Task: estimate the r2SCAN meta-GGA result for a Bi-on-Te substitution (BiTe) (next to 4 Cd) in MgCd₂SeTe₂ (space group P3m1) (1 of 8 replaced).
Answer: lattice constant a 4.476 Å, lattice constant c 11.18 Å, mean distance from the doped site to its 4 nearest neighbours 2.845 Å and change in volume per atom 0.271 %